With r2SCAN meta-GGA, we obtain for the Pd_Si defect in diamond cubic Si (Fd3̄m, No. 227) (total spin moment of 0 μB in the 0 charge state and 1 μB in the -1 charge state) (remark: the spin is unsure; the carrier changes its orbital on the way; from an extrapolated curve; such barriers missed their lab check, and real ones can be far lower) a classical capture barrier from the configuration-coordinate curves (electron capture at charge 0) of 0.00 eV.
Calculations on the V_Hf defect in monoclinic HfO₂ (total spin moment of 0 μB in the 0 charge state and 1 μB in the -1 charge state) with r2SCAN meta-GGA (remark: a lower electronic state was found; the carrier changes its orbital on the way; one vibration describes it poorly; from an extrapolated curve; such barriers missed their lab check, and real ones can be far lower) yield a classical capture barrier from the configuration-coordinate curves (electron capture at charge 0) of 0.01 eV.
With r2SCAN meta-GGA, we obtain for the Co_Si defect in 4H-SiC (hexagonal Si site, spin moment 3 μB in charge state 0 and 4 μB in charge state -1, metastable in charge state 0) (remark: the spin is unsure; a lower electronic state was found; from an extrapolated curve; such barriers missed their lab check, and real ones can be far lower) a classical capture barrier from the configuration-coordinate curves (hole capture at charge -1) of 0.42 eV.
With DD-r2SCAN, we obtain for the Ag_Ga defect in monoclinic Ga₂O₃ (Ga site surrounded by 6 O atoms averaging 2.00 Å away, m_tot(q = 0) = 2 μB, m_tot(q = -1) = 1 μB) (remark: the host also self-traps holes; such barriers missed their lab check, and real ones can be far lower) a classical capture barrier from the configuration-coordinate curves (hole capture at charge -1) of 1.15 eV and a Marcus capture barrier (hole capture at charge -1) of 0.80 eV.
With HSE06 hybrid DFT, we obtain for the Be_Si defect in alpha-quartz SiO₂ (P3₂21, No. 154) (total spin moment of 0 μB in the 0 charge state and 1 μB in the -1 charge state) (remark: the spin is unsure; a lower electronic state was found; one vibration describes it poorly; from an extrapolated curve; such barriers missed their lab check, and real ones can be far lower) a classical capture barrier from the configuration-coordinate curves (electron capture at charge 0) of 0.03 eV.
Calculations on technetium substituting for gallium in hexagonal GaN (total magnetic moment 1 μB for q = +1 and 0 μB for q = 0) with r2SCAN meta-GGA (remark: such barriers missed their lab check, and real ones can be far lower) yield a classical capture barrier from the configuration-coordinate curves (electron capture at charge +1) of 0.00 eV, a Marcus capture barrier (electron capture at charge +1) of 0.00 eV and a Marcus capture barrier (hole capture at charge 0) of 1.32 eV.
With HSE06 hybrid DFT, we obtain for the Nᵢ defect in β-Si₃N₄ (total spin moment of 1 μB in the +2 charge state and 0 μB in the +1 charge state) (remark: such barriers missed their lab check, and real ones can be far lower) a classical capture barrier from the configuration-coordinate curves (hole capture at charge +1) of 0.34 eV.